[MGGAC] (110)-oriented Pd2B surface [No. 58], 10.4 Å thick film: DOS within ~0.2 eV of EF = 0.274 states/eV per atom
[mBEEF] (110)-oriented SrZrPd2 surface [No. 123], 7.2 Å thick film: WF = 3.03 eV
[r2SCAN meta-GGA] Sb2Se2Te [No. 160], iron substitutional on antimony (next to 3 Se and 3 Te), on 1 of 14 sublattice sites (remark: doubtful: it includes the strain energy of another functional's geometry): substitution energy E_sub = 0.33 eV
[HSE06 hybrid DFT] Ge4SeTe3 [No. 8], antimony substitutional on tellurium (site 2 of 2), on 1 of 9 sublattice sites: computed maximum bandgap in the neighbourhood of the Fermi energy = 0.360 eV, computed HOMO-LUMO gap = 0.000 eV
[r²SCAN+D3(BJ)-ATM] SrAgTeF [P4/nmm], Bi substituting for Te, 1 in 8: computed maximum bandgap in the neighbourhood of the Fermi energy = 1.314 eV, computed HOMO-LUMO gap = 0.000 eV
[r2SCAN meta-GGA] Ga4Al4As5Sb3 [No. 156], tin substitutional on gallium (site 2 of 4), on 1 of 12 sublattice sites: computed HOMO-LUMO gap = 0.000 eV
[DFT (PBEsol)] dicobalt carbide (Co2C) [No. 58], (110) face, 12.2 Å thick film: mean nearest-neighbour (NN) spacing = 1.863 Å, film thickness t from the outermost nuclear positions = 11.28 Å, shortest interatomic distance = 1.823 Å
[DFT-LDA] SnP2O6F2 [P-3], sheet, 2 layers: electron affinity = 4.22 eV